Calculated properties

crystal & symmetry & theory & remark & result \\
\hline
CoNiSi (cobalt nickel silicide) & F$\bar{4}$3m, no. 216 & PET-OMat-S (machine-learned potential) & - & wavenumber of the lowest-lying optical phonon at the Brillouin zone centre (negative if imaginary) 232.9 cm-1 \\
AuGaO2 & P4mm & SevenNet-l3i5 (machine-learned potential) & doubtful: it includes the strain energy of another functional's geometry & ΔH$_{f}$ -0.36 eV/atom \\
RuNbO$_{4}$ (ruthenium niobium oxide) & Cmmm, no. 65 & GGA-PBEsol & - & cell volume per atom 11.0 Å³/atom \\
TiVO$_{4}$ (titanium vanadium oxide) & Pc, no. 7 & r²SCAN & doubtful: it includes the strain energy of another functional's geometry & ΔH$_{f}$ -2.98 eV/atom \\
cubic CsPbBr3 & Pm-3m & GW (G0W0@PBE) & - & calculated band gap E$_{g}$ 2.73 eV \\
AsClCuGa & R3m, no. 160 & LDA & - & density of states within about 0.2 eV of the Fermi energy 0.255 states/eV per atom \\
SrPbTi2O6 & P4/mmm & revTPSS & - & calculated E$_{g}$^dir 2.113 eV \\
Li$_{2}$ZrWO$_{6}$ (lithium zirconium tungsten oxide) & R3, no. 146 & PET-OMat-S+D3(BJ) (machine-learned potential) & - & c$_{44}$ 83.20 GPa; Poisson's ratio (Hill) 0.239; longitudinal wave speed c$_{L}$ in a polycrystal 6.183 km/s; isotropic aggregate V$_{S}$ 3.620 km/s; θ$_{D}$ from the mean sound velocity 540.2 K \\